[r2SCAN+D4] C6FI2N3O6 (space group C2) (remark: doubtful): mean electron effective mass = 3.32 electron masses
[r²SCAN] PbLa2BaO6 (space group R-3): median energy of the optical transitions = 7.862 eV
[r²SCAN] B2 CuPd (space group Pm-3m): bulk modulus = 174 GPa
[PBEsol] Al3Co4Si (space group R3), strained +3.6% in shear between [1-100] and [0001]: density of states within about 0.2 eV of the Fermi level = 0.826 states/eV per atom, energy relative to the unstrained cell = 4.388 meV/atom, shear stress = 3.412 GPa
[MGGAC] BiSr2SbO4BrCl (space group Pm), at 8 GPa: hole mass (harmonic mean over directions) = 1.229 m_e
[LDA] In4Ti5Si (space group P4/mmm): density of states within about 0.2 eV of the Fermi level = 0.806 states/eV per atom
[r²SCAN] Al3Co2Ce (space group P6/mmm) (remark: doubtful): lowest optical phonon at the zone centre (negative if imaginary) = 106.8 cm⁻¹
[TPSS] MgSn3N (space group Pm-3m): calculated band gap = 0.00 eV